{"compound": "Sc5InN6", "space_group": "Cmmm", "system": "+1.5% biaxial strain in the (100) plane", "method": "GGA-PBE", "longest distance from In to its first shell of neighbours [Å]": 2.398, "strain normal to the (100) plane [%]": -0.926}
{"compound": "WTi3Si4", "space_group": "Pm, No. 6", "method": "DFT-LDA", "calculated band gap [eV]": 0.0}